Calculated properties

a-SiO₂/a-InGaZnO₄ interface with a nearby oxygen vacancy, at a depth of 2.2 Å in amorphous InGaZnO₄ from interface 1, with 1 Ga, 1 In and 1 Zn nearest neighbors; DFT-HSE06 (remark: one site in one model; the glass itself may hold the carrier; a lower structure may be missing; this method missed its lab check); (+2/0) charge transition level above the VBM of amorphous InGaZnO₄: 2.57 eV; trap depth below the conduction band of amorphous InGaZnO₄, +2/0 transition: 0.06 eV; (+2/0) charge transition level above the VBM of amorphous SiO₂: 2.94 eV; trap depth below the conduction band of amorphous SiO₂, +2/0 transition: 4.53 eV
N on O's site with added F near the interface of amorphous Al2O3 on amorphous InGaZnO4, 2.5 Å into the amorphous InGaZnO4 from interface 1; DFT-HSE06 (remark: one site in one model; one charge is only metastable; the glass itself may hold the carrier; includes a wider rearrangement of the stack; this method missed its lab check); (+1/0) charge transition level above the VBM of amorphous InGaZnO₄: 2.71 eV